With r2SCAN, we obtain for Cr2GaC [P6_3/mmc, No. 194] (at 300 kelvin) (remark: metallic, and in good metals electrons carry most of the heat; the lattice part leaves out scattering by electrons, so may be too high) a phononic part of the thermal conductivity for heat flow along the crystallographic a axis of 16 W m⁻¹ K⁻¹, a b-axis lattice thermal conductivity of 16 W m⁻¹ K⁻¹ and a lattice thermal conductivity along the c axis of 9.8 W m⁻¹ K⁻¹. Calculations on BaCa4Co2N4 [P4/ncc] (at 600 K) with r2SCAN yield a lattice thermal conductivity of 2.1 W m⁻¹ K⁻¹, a κL (isotopically pure) of 2.2 W m⁻¹ K⁻¹, a lattice thermal conductivity including grain-boundary scattering (100 nm grains) of 1.7 W m⁻¹ K⁻¹, a lattice thermal diffusivity of 1.0 mm²/s, a volumetric heat capacity at constant volume of 2.08 MJ/(m³ K) and a specific-heat-weighted anharmonic phonon linewidth in percent of frequency of 3.7. Calculations on InS [P6_3/mmc, No. 194] (at 600 kelvin) with r2SCAN+rVV10 yield a phononic part of the thermal conductivity for heat flow along the crystallographic a axis of 6.0 W m⁻¹ K⁻¹, a b-axis lattice thermal conductivity of 6.0 W m⁻¹ K⁻¹ and a lattice thermal conductivity along the c axis of 0.96 W m⁻¹ K⁻¹. With r2SCAN, we obtain for YMoN3 [C2/c, No. 15] (at 600 kelvin) a phononic part of the thermal conductivity for heat flow along the crystallographic a axis of 2.7 W m⁻¹ K⁻¹, a b-axis lattice thermal conductivity of 2.3 W m⁻¹ K⁻¹ and a lattice thermal conductivity along the c axis of 4.4 W m⁻¹ K⁻¹. Calculations on TiCoBi [F-43m, No. 216] (at 300 kelvin) with r2SCAN yield a lattice thermal conductivity of 24 W m⁻¹ K⁻¹, a κL (isotopically pure) of 24 W m⁻¹ K⁻¹, a lattice thermal conductivity including grain-boundary scattering (100 nm grains) of 12 W m⁻¹ K⁻¹, a lattice thermal diffusivity of 11 mm²/s, a volumetric heat capacity at constant volume of 2.16 MJ/(m³ K) and a specific-heat-weighted anharmonic phonon linewidth in percent of frequency of 0.39. Calculations on CaP2N4 [Cc] (at 300 K) with r2SCAN yield a phononic part of the thermal conductivity for heat flow along the crystallographic a axis of 6.5 W m⁻¹ K⁻¹, a b-axis lattice thermal conductivity of 5.3 W m⁻¹ K⁻¹ and a lattice thermal conductivity along the c axis of 8.7 W m⁻¹ K⁻¹. With r2SCAN, we obtain for BaMg3(CO3)4 [R32, No. 155] (at 600 kelvin) a phononic part of the thermal conductivity for heat flow along the crystallographic a axis of 1.7 W m⁻¹ K⁻¹, a b-axis lattice thermal conductivity of 1.7 W m⁻¹ K⁻¹ and a lattice thermal conductivity along the c axis of 1.2 W m⁻¹ K⁻¹. Calculations on CsRb3Mg2Pb2 [Pm] (at 300 K) with r2SCAN yield a phononic part of the thermal conductivity for heat flow along the crystallographic a axis of 0.40 W m⁻¹ K⁻¹, a b-axis lattice thermal conductivity of 0.64 W m⁻¹ K⁻¹ and a lattice thermal conductivity along the c axis of 0.43 W m⁻¹ K⁻¹. Calculations on ScTaP [Pnma, No. 62] (at 600 kelvin) with r2SCAN (remark: metallic, and in good metals electrons carry most of the heat; the lattice part leaves out scattering by electrons, so may be too high) yield a phononic part of the thermal conductivity for heat flow along the crystallographic a axis of 6.8 W m⁻¹ K⁻¹, a b-axis lattice thermal conductivity of 9.6 W m⁻¹ K⁻¹ and a lattice thermal conductivity along the c axis of 6.6 W m⁻¹ K⁻¹. Calculations on NaGeO(AsO4) [C2/c, No. 15] (at 600 kelvin) with r2SCAN yield a phononic part of the thermal conductivity for heat flow along the crystallographic a axis of 2.8 W m⁻¹ K⁻¹, a b-axis lattice thermal conductivity of 2.7 W m⁻¹ K⁻¹ and a lattice thermal conductivity along the c axis of 3.5 W m⁻¹ K⁻¹. With r2SCAN, we obtain for hexagonal La2O2S [P-3m1] (at 600 K) a lattice thermal conductivity of 5.0 W m⁻¹ K⁻¹, a κL (isotopically pure) of 5.0 W m⁻¹ K⁻¹, a lattice thermal conductivity including grain-boundary scattering (100 nm grains) of 3.5 W m⁻¹ K⁻¹, a lattice thermal diffusivity of 2.5 mm²/s, a volumetric heat capacity at constant volume of 2.02 MJ/(m³ K) and a specific-heat-weighted anharmonic phonon linewidth in percent of frequency of 3.9. Calculations on LiGaRh4O8 [F-43m] (at 300 K) with r2SCAN yield a lattice thermal conductivity of 56 W m⁻¹ K⁻¹, a κL (isotopically pure) of 57 W m⁻¹ K⁻¹, a lattice thermal conductivity including grain-boundary scattering (100 nm grains) of 18 W m⁻¹ K⁻¹, a lattice thermal diffusivity of 20 mm²/s, a volumetric heat capacity at constant volume of 2.79 MJ/(m³ K) and a specific-heat-weighted anharmonic phonon linewidth in percent of frequency of 0.84.